First-principles data

| Compound | Symmetry | Method | Calculated band gap [eV] | expt. |
|---|---|---|---|---|
| In3AsP2 | #9 | G0W0 with spin-orbit coupling | 0.99 | - |
| Ag6BaAs2 | #123 | HSE06 with spin-orbit coupling | 0.00 | - |
| Ta3Cs2Br9 | #12 | HSE06 | 1.87 | - |
| NaInO2 | R-3m | GW (G0W0@r2SCAN) | 4.24 | band gap 3.9 eV (powder) |
| PdMnO4 | #14 | r2SCAN+U | 0.49 | - |
| YN3O9 | #14 | HSE06 | 5.37 | - |
| double perovskite TaAlSr2O6 | #225 | HSE06 | 5.23 | - |
| MoNaO3F | #11 | r2SCAN | 3.66 | - |